Compound, System, Method, Remark, Result
interstitial silicon near the interface of SiO2 on Si3N4, "site 2.4 Å deep on the a-Si3N4 side of interface 1, coordination 2 N + 1 O + 1 Si for q = +2, 2 N + 1 Si for q = -2", hybrid DFT (HSE06), one site in one model; includes a wider rearrangement of the stack; the defect moves or rebonds away from this site; this method missed its lab check, effective Hubbard correlation energy U of the defect at charge +1 0.70 eV
"hydroxylated monoclinic HfO2(001), with 7.6 bridging OH per nm²", "surface O atom (bonded to 2 Hf, and to Hf of the adsorbate; 0.5 Å below the adsorbate-free surface's top heavy atom; one of 3 alike) beside the adsorbed product of the step O-H* + O-HfCl3* → (O)2HfCl2* + HCl (earlier: HfCl4 binds at O-H and loses Cl as HCl), coverage 0.95 per nm²", HSE06 ΔSCF on r2SCAN+rVV10 geometries, "its lab check passed, but had no case like this; the product may have lower forms", binding energy Eb of the oxygen 1s level with respect to the vacuum level of the surface without adsorbates (calibrated to one measured line) 535.58 eV; O 1s relative binding energy (substrate line set to zero) 0.27 eV
amorphous In-Zn oxide (In:Zn = 1:2), "O atom (neighbours Zn at 2.01 Å (which has 4 O), Zn at 2.03 Å (4 O), In at 2.21 Å (6 O), In at 2.23 Å (5 O)), defect-free, quenched sample 2, 1 eV broadening, energy scale calibrated to ZnO's measured peak", LAK with a full core hole on r2SCAN geometries, not checked against measurements; a learned potential made the glass, "oxygen K-edge photoabsorption cross section at peak 1 of 3 1.02 Mb; O K-edge XANES peak height (absolute cross section, 2nd of 3 peaks) 0.64 Mb; photoabsorption cross-section σ at the 3rd of 3 O K-edge peaks 0.46 Mb"
*BBr2 → *BBr + *Br over Mo(111), -, harmonic transition-state theory on rev-vdW-DF2, this method missed its lab check on barriers; no saddle was found on the path; a reactant or product has no intact minimum; further bonds break past the saddle, log10 of the forward rate constant in s⁻¹ at 200 °C 13.0; log10 of the forward rate constant in s⁻¹ at 300 °C 13.1; log10 of the forward rate constant in s⁻¹ at 400 °C 13.1